BAlSbAs in P1, point defect As_Sb⁰ (next to 2 Al and 2 B), 48 atoms per supercell by PW91 → computed energy separation between the highest filled and lowest empty states 0.177 eV
silicon in R-3m, point defect P_Si, 12.5% P doping, -2% biaxial strain in the (111) plane by GFN1-xTB (tight binding) → computed energy separation between the highest filled and lowest empty states 0.000 eV
SnSSe in C2, point defect Sb_Sn (next to 2 S and 4 Se), 1/8 substitution by PBE → computed energy separation between the highest filled and lowest empty states 0.000 eV
SnTiS3Se in P3m1, point defect Zr_Sn, 1/4 substitution by r²SCAN+rVV10 → computed energy separation between the highest filled and lowest empty states 0.000 eV
Sc7AlN8 in Cmmm, Hf substituting for Sc (site 3 of 3), 1 in 14 by LDA → computed energy separation between the highest filled and lowest empty states 0.000 eV
Mg2B2O5 in P-1, N substituting for O (site 1 of 5), 10% N by PBE0@PBE → computed energy separation between the highest filled and lowest empty states 3.298 eV, net spin magnetic moment per cell 1 Bohr magnetons, maximum site-projected spin moment 0.301 Bohr magnetons
magnesium zinc oxide Mg2ZnO3 in P-6m2, point defect Cu_Zn, 1/6 substitution by PBE → computed energy separation between the highest filled and lowest empty states 0.533 eV
ordered Ge0.9Si0.1 in R3m, point defect Va_Ge⁰ (site 5 of 9), 30 atoms per supercell by PBEsol → computed energy separation between the highest filled and lowest empty states 0.000 eV
Sn2Pb5S4Se3 in C2 by PBEsol → computed energy separation between the highest filled and lowest empty states 0.035 eV
GaIn3AsSb3 in Pmm2 by PBE → computed energy separation between the highest filled and lowest empty states 0.000 eV
indium gallium aluminum arsenide InGa2AlAs4 in P3m1 by LDA → computed energy separation between the highest filled and lowest empty states 0.000 eV
InGaPSb in Pmm2, under -1.6% of biaxial strain in the (001) plane (on the ordered crystal's own axes) by LDA → computed energy separation between the highest filled and lowest empty states 0.000 eV
ordered In0.25Ga0.75As in R3m, point defect Be_Ga (site 2 of 3), 1/12 substitution by PBE → computed energy separation between the highest filled and lowest empty states 0.000 eV
HgCd2S2Se in P3m1 by PBE → computed energy separation between the highest filled and lowest empty states 0.134 eV
nickel phosphorus trisulfide in C2/m, point defect Va_S⁰ (site 2 of 2), 30 atoms per supercell by HSEsol → computed energy separation between the highest filled and lowest empty states 1.932 eV, net spin magnetic moment per cell 0.000 Bohr magnetons, maximum site-projected spin moment 1.531 Bohr magnetons
MoSTe in P-3m1, point defect Va_Te⁰, biaxially strained by -0.8% in the (0001) plane (ordered-cell indices), supercell of 24 atoms by B3LYP → computed energy separation between the highest filled and lowest empty states 0.000 eV